{"formula": "SiO₂(101) (α-cristobalite, 4.9 single silanols/nm²)", "case": "band of the rock of CH3 bonded to C (the lower in wavenumber of 2 such; 2 modes per cell) at the reacting site after the step O-H* + Hf(MeCp)2Me(OMe) → O-Hf(MeCp)2Me* + MeOH, cell covering 1.6 square nanometres", "xc": "r²SCAN+rVV10", "remark": "such values missed their lab check in r2SCAN+rVV10; the product may have lower forms", "intensity-weighted mean harmonic frequency [cm^-1]": 989, "vibrational wavenumber in the harmonic approximation with hydrogen exchanged for deuterium [cm^-1]": 779}
{"formula": "an intermediate of the gas-phase ligand exchange Rh(EtCp)(CO)2 + AlCl3 → RhCl(CO)2 + Al(EtCp)Cl2", "case": "singlet, with both the old and the new bonds", "xc": "ωB97X-D3(BJ)", "entropy relative to the separated reactants at 298 K and 1 bar [J/(mol K)]": -178.2, "net Hirshfeld charge on the first reactant moiety [e]": 0.24}
{"formula": "Si0.5Ge0.5(100)-(2×1), with one Cl on each dimer atom", "case": "surface Si atom (bonded to 3 Ge, and to O of the adsorbate; 3.3 Å below the adsorbate-free surface's top heavy atom) beside reacted RuO4 (split into O2Ru (on Ge and Si), O (on Ge and Si) and O (on Si)), coverage 0.82 per nm²", "xc": "r²SCAN ΔSCF on r²SCAN+rVV10 geometries", "remark": "its lab check passed, but had no case like this; one random arrangement of the alloy; other products may be lower", "Si 2p3/2 BE (vs. E_vac of the adsorbate-free surface, one-point calibration to experiment) [eV]": 106.32, "Si 2p3/2 chemical shift referenced to the substrate's own Si 2p3/2 line [eV]": 1.01, "Si 2p3/2 initial-state shift vs. the substrate line [eV]": 0.76, "relaxation contribution to the Si 2p3/2 chemical shift with respect to the substrate peak [eV]": 0.25}
{"formula": "reaction Mo(PhEt)2* → Mo(cyclo[C(CHCH3)CHCHCHCHCH])(PhEt)* + H* on Mo(321) precovered with 7.8 O per nm²", "case": "1.67 nm² cell, PhEt: ethylbenzene", "xc": "harmonic transition-state theory on RPBE//rev-vdW-DF2", "remark": "a pose with a barely broken bond is lower; an adsorbate's ring lies on the surface, and has nearly left its metal; an adsorbed state may be short-lived; may be too fast, as any rise to the separated fragments isn't counted; the reactant is unbound in this method, so this means little", "200 °C forward rate constant, log10(k/s⁻¹)": 5.0, "300 °C forward rate constant, log10(k/s⁻¹)": 6.3, "400 °C forward rate constant, log10(k/s⁻¹)": 7.2}
{"formula": "amorphous In-Ga-Zn-O (In:Ga:Zn = 4:1:1)", "case": "O atom (neighbours Ga at 1.95 Å (which has 5 O), In at 2.14 Å (5 O), In at 2.16 Å (6 O), In at 2.20 Å (6 O)), melt-quench model no. 5, without defects", "xc": "r²SCAN", "remark": "not checked against measurements; a learned potential made the glass", "O 1s binding energy shift in the initial-state approximation, relative to the O mean in the pristine film [eV]": 0.00}
{"formula": "surface-hydroxylated m-ZrO₂(1̄11) (4.5 OH_br/nm²)", "case": "C atom (bonded to 2 C and F) of intact adsorbed hexafluorobutadiene, adsorption density 0.75 nm⁻²", "xc": "HSE06 ΔSCF on r²SCAN+rVV10 geometries", "remark": "its lab check passed, but had no case like this", "C 1s BE (vs. E_vac of the adsorbate-free surface, one-point calibration to experiment) [eV]": 291.96}
{"formula": "single-layer h-BN", "case": "reaction NH3 → NH2* + H* (dissociative adsorption), calculated in a cell of 1.35 square nanometers", "xc": "r²SCAN+rVV10", "saddle-point distance R(H···N) of the bond formed in the reaction [Å]": 1.17, "saddle-point distance R(N···B) of the bond formed in the reaction [Å]": 1.60, "saddle-point distance R(H···N) of the bond broken in the reaction [Å]": 1.48, "transition-state ν_imag (lower bound) [cm^-1]": 878}
{"formula": "a single Hf adatom on W(211)", "xc": "GGA-PBEsol", "nearest-neighbour distance to W at the preferred adsorption site [Å]": 2.68, "height above the topmost atom of the clean surface at the most stable adsorption site [Å]": 1.33, "atoms-in-molecules (AIM) charge at the lowest-energy site [e]": 0.79, "absolute value of the Hirshfeld-projected spin moment on the adatom, most stable site [μB]": 0.00}
{"formula": "hafnium(III) nitride (HfN)", "sg": "#225", "case": "Nb in solid solution, chemical-potential range limited by precipitation of the pure elements or by vacancies forming spontaneously, without other compounds as competing phases", "xc": "RPBE on r²SCAN geometries", "remark": "the same calculation in r2SCAN missed its lab check", "equilibrium activation energy for diffusion by the Hf vacancy mechanism, relative to its most stable site (Hf-rich limit) [eV]": 5.02, "equilibrium Ea for Hf-vacancy-assisted diffusion from the ground-state site, N-rich [eV]": 4.26}
{"formula": "gallium mononitride (GaN)", "case": "Sb on the Ga site (SbGa), charge state +1, 1 unpaired electron, free-carrier scattering neglected, defect concentration 1 × 10²⁰ cm⁻³", "xc": "PBEsol (partly with r²SCAN force constants) + T-matrix and Boltzmann transport", "remark": "the same calculation in r2SCAN missed its lab check on dopants that give free carriers; leaves out scattering by the defect's spin or reorientation", "average defect scattering rate of 1 THz phonons from mass contrast alone [ns⁻¹]": 0.029, "average defect scattering rate of 1.5 THz phonons from mass contrast alone [ns⁻¹]": 0.17, "average defect scattering rate of 2 THz phonons from mass contrast alone [ns⁻¹]": 0.64, "average defect scattering rate of 3 THz phonons from mass contrast alone [ns⁻¹]": 6.7, "average defect scattering rate of 4 THz phonons from mass contrast alone [ns⁻¹]": 45, "average defect scattering rate of 6 THz phonons from mass contrast alone [ns⁻¹]": 20}
{"formula": "clean Ir(111)", "case": "reacted SiH2(NHtBu)2 (split into C8H20N2Si (on Ir) and 2 × H (on Ir)), adsorption density 0.63 nm⁻²", "xc": "r²SCAN on r²SCAN+rVV10 geometries", "remark": "other products may be lower", "work function after adsorption [eV]": 4.39}
{"formula": "clean Ru(0001)", "case": "band of the Si-C stretch of CH3 bonded to Si (one mode per cell) at the reacting site before the step SiMe3* → SiMe2* + Me* (earlier: SiMe3(NMe2) dissociates at its bond to NMe2), cell covering 1.0 square nanometres", "xc": "rev-vdW-DF2", "average length of the bonds undergoing the stretching vibration [Å]": 1.904}
{"formula": "Si", "sg": "Fd-3m", "case": "Co on Si's site at the perfect 60° dislocation, Burgers vector 1/2⟨110⟩, line along ⟨110⟩, glide plane (111), core structure: glide set, with a 5/7 ring and its core atoms paired along the line, one defect per 15.4 Å of line", "xc": "HSE06 on r²SCAN geometries", "remark": "the same calculation in r2SCAN missed its lab check", "defect–dislocation binding energy at EF = EV + 0.23 eV, positive for attraction [eV]": 1.91, "defect–dislocation binding energy at EF = EV + 0.73 eV, positive for attraction [eV]": 1.69}
{"formula": "SiH₃Cl* → SiH₂Cl* + H* step on CsCl-type RuSi(110) with Ru/Si termination and a tmm precoverage of 2.1 nm⁻²", "case": "0.97 nm² cell, tmm: trimethylenemethane", "xc": "rev-vdW-DF2", "remark": "not checked against measurements; it may split as it lands", "reaction energy relative to isolated adsorbed species, without coadsorbate interactions [eV]": -0.17}
{"formula": "Ga₂O₃ (amorphous)", "case": "O atom (bonded to 3 Ga; 2.79 Å from the defect) at an O vacancy (charge 0; the missing O was bonded to 4 Ga; nearest metals Ga at 1.2 Å, Ga at 1.7 Å, Ga at 2.2 Å, Ga at 2.5 Å and Ga at 3.5 Å)", "xc": "HSE06 on r²SCAN geometries", "remark": "such values missed their lab check; a learned potential made the glass", "¹⁷O quadrupolar coupling constant C_Q [MHz]": 5.97}
{"formula": "gas-phase dissociative electron attachment e⁻ + Pt(CO)2(CNMe) → Pt(CO)2 + CNMe⁻ (as loosely held pieces)", "case": "CNMe: methyl isocyanide", "xc": "CCSD(T)//ωB97X-D3(BJ)", "remark": "not checked against measurements", "thermochemical threshold Eth(0 K) [eV]": 1.22}